Crystal; System; Method; Remark; Result
a-SiO2 (4.1 OH/nm²); "N atom (in a molecule with no bond to the surface; bonded to 2 C and Zr; one of 3 alike) of intact adsorbed ZrCp(NMe2)3, adsorption density 0.69 nm⁻²"; r2SCAN+rVV10; "one small patch, and a learned potential made the glass; the surface is metastable, as it has a lower form; at best metastable, as a reacted form is lower"; "shortest bond length N-C 1.44 Å; longest bond length N-C 1.46 Å; bond length N-Zr 2.03 Å; height above the adsorbate-free surface's top heavy atom 3.0 Å"
a-HfO2 (6.7 OH/nm²); "N atom (bonded to 2 C and Zr; accepting an H bond from O) of intact adsorbed Zr(NMe2)4, adsorption density 0.84 nm⁻²"; r2SCAN+rVV10; "one small patch, and a learned potential made the glass; at best metastable, as a reacted form is lower; a bond of the surface opens"; "shortest bond length N-C 1.45 Å; longest bond length N-C 1.46 Å; bond length N-Zr 2.09 Å; hydrogen-bond length from H to its acceptor (accepted from O) 1.90 Å; height above the adsorbate-free surface's top heavy atom 1.2 Å"
pristine rhodium (111) substrate; "N atom (in C2H6N; bonded to 2 C, and to 2 Rh of the surface) of reacted Ta(NMe2)5 (split into C8H24N4Ta (on Rh) and C2H6N (on Rh)), adsorption density 1.01 nm⁻²"; r2SCAN+rVV10; other products may be lower; "shortest bond length N-C 1.46 Å; longest bond length N-C 1.47 Å; shortest bond length N-Rh (to the surface) 2.07 Å; longest bond length N-Rh (to the surface) 2.15 Å; height above the adsorbate-free surface's top heavy atom 1.8 Å"
a-Al2O3 (7.2 F/nm²); N atom (bonded to 2 C and Si, and to Al of the surface) of intact adsorbed SiMe3(NMe2), adsorption density 0.90 nm⁻²; r2SCAN+rVV10; "one small patch, and a learned potential made the glass; the surface is metastable, as it has a lower form; a bond of the surface opens"; "shortest bond length N-C 1.50 Å; longest bond length N-C 1.51 Å; bond length N-Si 1.85 Å; bond length N-Al (to the surface) 2.02 Å; height above the adsorbate-free surface's top heavy atom 0.5 Å"
pristine ruthenium (0001) substrate; "N atom (bonded to 2 C and Si, and to Ru of the surface; one of 2 alike) of intact adsorbed SiMe2(NMe2)2, adsorption density 0.99 nm⁻²"; r2SCAN+rVV10; -; "shortest bond length N-C 1.48 Å; longest bond length N-C 1.49 Å; bond length N-Si 1.80 Å; bond length N-Ru (to the surface) 2.31 Å; height above the adsorbate-free surface's top heavy atom 2.4 Å"
Mo(110), with half a layer of O in threefold hollows (2×1); "N atom (in C9H17HfN2; bonded to 2 C and Hf) of reacted HfCp(NMe2)3 (split into C9H17HfN2 (on Mo and O) and C2H6N (on Mo)), coverage 0.89 per nm²"; r2SCAN+rVV10; other products may be lower; "shortest bond length N-C 1.45 Å; longest bond length N-C 1.46 Å; bond length N-Hf 2.07 Å; height above the adsorbate-free surface's top heavy atom 2.9 Å"
bare W(110); "N atom (in C6H18N3Ti; bonded to 2 C and Ti) of the adsorbed product of the step Ti(NMe2)4 → Ti(NMe2)3* + NMe2*, coverage 0.88 per nm²"; r2SCAN+rVV10; the product may have lower forms; "shortest bond length N-C 1.44 Å; longest bond length N-C 1.45 Å; bond length N-Ti 1.92 Å; height above the adsorbate-free surface's top heavy atom 3.7 Å"
TiN(111) slab capped by a complete layer of NH in place of the next N plane; "N atom (in C6H18HfN3; bonded to 2 C and Hf; accepting an H bond from N; one of 3 alike) of the adsorbed product of the step N-H* + Hf(NMe2)4 → N-Hf(NMe2)3* + HNMe2, adsorption density 1.08 nm⁻²"; r2SCAN+rVV10; "an idealized termination; the product may have lower forms"; "shortest bond length N-C 1.44 Å; longest bond length N-C 1.45 Å; bond length N-Hf 2.09 Å; hydrogen-bond length from H to its acceptor (accepted from N) 2.20 Å; height above the adsorbate-free surface's top heavy atom 2.7 Å"
a-InGaZnO4 (6.9 OH/nm²); N atom (bonded to 2 C and Hf, and to Ga of the surface) of intact adsorbed HfCp(NMe2)3, adsorption density 0.86 nm⁻²; r2SCAN+rVV10; "one small patch, and a learned potential made the glass; the surface is metastable, as it has a lower form"; "shortest bond length N-C 1.47 Å; longest bond length N-C 1.48 Å; bond length N-Hf 2.31 Å; bond length N-Ga (to the surface) 1.99 Å; height above the adsorbate-free surface's top heavy atom 1.2 Å"
clean AlN(10-10) surface; "N atom (in C2H6N; bonded to 2 C, and to Al of the surface) of the adsorbed product of the step Hf(NMe2)4 → Hf(NMe2)3* + NMe2*, adsorption density 1.08 nm⁻²"; r2SCAN+rVV10; the product may have lower forms; "shortest bond length N-C 1.44 Å; longest bond length N-C 1.47 Å; bond length N-Al (to the surface) 1.89 Å; height above the adsorbate-free surface's top heavy atom 1.9 Å"
Ir(111) slab with a p(2×2) array of O adatoms in threefold fcc positions (¼ monolayer); "N atom (in C5H4N; bonded to 2 C, and to Ir of the surface) of reacted pyridine (split into C5H4N (on Ir and O) and H (on Ir)), adsorption density 0.98 nm⁻²"; r2SCAN+rVV10; other products may be lower; "shortest bond length N-C 1.36 Å; longest bond length N-C 1.37 Å; bond length N-Ir (to the surface) 2.09 Å; height above the adsorbate-free surface's top heavy atom 0.9 Å"
clean RuAl(110) surface; "N atom (bonded to 2 C and Zr, and to Ru of the surface; one of 2 alike) of intact adsorbed ZrCp(NMe2)3, adsorption density 1.00 nm⁻²"; r2SCAN+rVV10; -; "shortest bond length N-C 1.46 Å; longest bond length N-C 1.47 Å; bond length N-Zr 2.22 Å; bond length N-Ru (to the surface) 2.21 Å; height above the adsorbate-free surface's top heavy atom 2.4 Å"